Computed values

orthorhombic SnGe<sub>3</sub>Si [Imm2] / r2SCAN+rVV10 / cell volume per atom 24.2 Å3/atom
tetragonal RbMgCsF<sub>4</sub> [I4mm] / rev-vdW-DF2 / cell volume per atom 17.9 Å3/atom
hexagonal YNi<sub>2</sub>Al [P6<sub>3</sub>/mmc] / MACE-MPA-0 (machine-learned potential) / C<sub>44</sub> 46.73 GPa / isotropic Poisson ratio (VRH) 0.259 / aggregate compressional wave velocity V<sub>P</sub> 5.103 km s⁻¹ / S-wave velocity of the polycrystalline material 2.909 km s⁻¹ / elastic Debye temperature θ<sub>D</sub> 375.2 K
zinc-blende ZnS [F-43m], +1% uniaxial strain along [110] / WC / calculated bandgap energy 1.94 eV [expt.: unstrained ZnS (zincblende, F-43m): band gap 3.54 eV (300 K, direct)]